First-principles data

TiW4 (I4/m) by r²SCAN (remark: without LO-TO splitting) → top zone-centre optical mode 296 cm⁻¹